When a surface O atom (bonded to Ir, and to Si of the adsorbate; 0.8 Å above the adsorbate-free surface's top heavy atom) beside intact adsorbed SiF2 on O-covered Ir(111) (0.25 ML, fcc sites, 2×2) (at a coverage of 0.98/nm²) is calculated with r²SCAN+rVV10 (remark: a bond of the surface opens), the r(O-Ir) is 2.01 Å and the length of the O-Si bond to the adsorbed species is 1.63 Å.